First-principles data

Task: estimate the SG4 result for a neutral missing gold atom in Zn3AuCa in C2/c, no. 15 (30-atom cell, from the pure elements) (remark: doubtful: it includes the strain energy of another functional's geometry).
Answer: defect formation energy 1.65 eV

Q: What does HSE06 give for gold at the rhodium position in Co2RhTi in P4/mmm, no. 123 (1 in 8)?
A: The density of states within about 0.4 eV of the Fermi level is 0.469 states/eV per atom.

Task: estimate the mTASK result for hafnium at the magnesium position in zinc-blende magnesium selenide in F-43m, no. 216 (1 in 27).
Answer: net spin moment of the cell 1.982 μB and largest spin moment on one atom 1.395 μB

Task: estimate the r2SCAN result for IrNb8 in Fmmm, no. 69.
Answer: lattice constant a 4.613 Å, lattice constant b 9.827 Å and lattice constant c 13.83 Å

Task: estimate the HISS result for Pb6S2Te3Se in Cm, no. 8.
Answer: volume 30.8 Å³/atom

Task: estimate the HSE06 result for Al substituting for Hg (site 2 of 4) in Hg7ZnTe8 in Amm2 (1 in 14).
Answer: calculated gap between filled and empty levels 0.000 eV

Task: estimate the r2SCAN result for a neutral Ag vacancy in BaAgAuSnSe4 in C2 (32-atom cell).
Answer: mean outward shift of the defect site's first shell of neighbours 0.084 Å and largest shift of a host atom 0.479 Å

Task: estimate the PBEsol result for Cu2CaBaSi2 in P-3m1, no. 164 (remark: without LO-TO splitting).
Answer: top optical phonon 305 cm-1